| crystal | case | method | remark | result |
|---|---|---|---|---|
| a-InGaZnO (In:Ga:Zn = 2:3:1) | Ga atom (neighbours O at 1.86, 1.89, 2.01 and 2.17 Å; H at 1.62 Å; nearest metal In at 3.28 Å; 1.62 Å from the defect) at an O vacancy holding one H (charge -1; as H on metal; the missing O was bonded to 2 In and 2 Ga; nearest metals Ga at 1.8 Å, In at 2.4 Å, Ga at 2.5 Å, In at 3.1 Å and In at 3.3 Å) | DFT-r2SCAN | such values missed their lab check; a learned potential made the glass; it may ionize in a larger cell; metals trap two of the electrons, and in HSE06 such forms are almost never as stable as charge +1 | gallium-71 quadrupolar coupling C_Q -22.5 MHz; ηQ 0.53 |
| amorphous In-Ga oxide (In:Ga = 1:5) | Ga atom (bonded to 4 O at 1.81 to 1.98 Å), defect-free, quenched sample 3 | DFT-r2SCAN | such values missed their lab check; a learned potential made the glass | gallium-71 quadrupolar coupling C_Q -24.5 MHz; ηQ 0.80 |
| a-InGaZnO (In:Ga:Zn = 1:4:1) | Ga atom (bonded to 4 O; 3.92 Å from the defect) at an O vacancy holding one H (charge +1; as H on metal; the missing O was bonded to 3 Ga; nearest metals Ga at 1.8 Å, Ga at 2.0 Å, Ga at 2.5 Å, Ga at 3.4 Å and In at 3.6 Å) | LAK on r²SCAN geometries | such values missed their lab check; a learned potential made the glass | gallium-71 quadrupolar coupling C_Q -17.8 MHz |
| a-InGaZnO₄ at a low density of 5.53 g/cm³ | Ga atom (bonded to 4 O; 3.26 Å from the defect) at interstitial H (charge +1; as a hydroxyl; nearest metals In at 2.7 Å, In at 2.8 Å, In at 3.0 Å, Ga at 3.2 Å and Ga at 3.3 Å) | LAK on r²SCAN geometries | such values missed their lab check; a learned potential made the glass; includes a lasting rearrangement of the glass | gallium-71 quadrupolar coupling C_Q 17.3 MHz |